tetragonal PbInZn4Hf6 (I4/mmm, no. 139), (001) in-plane biaxial strain of +3% by r2SCAN → mean atomic volume 20 Å3/atom
tetragonal AlHg2CuSe4 (I-42m, no. 121) by r2SCAN → mean atomic volume 25 Å3/atom
rhombohedral ZnRu4Hf3 (R-3m, no. 166) by r2SCAN → mean atomic volume 16 Å3/atom
Cu2CdCl4 (I-42m) by MACE-MPA-0 (machine-learned potential) → mean atomic volume 25 Å3/atom